| Compound | Symmetry | Case | Theory | Softest optical mode frequency at q = 0 (negative if unstable) [cm-1] |
|---|---|---|---|---|
| Al2NP | P3m1, trigonal | 2.5 GPa | DFT (PBEsol) | 143.3 |
| WTa2V3C3 | P3m1, trigonal | - | PET-OMat-S (machine-learned potential) | 50.48 |